Simulation summary

Q: What does MACE-MPA-0 (machine-learned potential) give for manganese(II) sulfide (MnS) (P4/nmm, No. 129) (under 2 GPa)?
A: The enthalpy relative to the NiAs type structure is -3.870 meV/atom.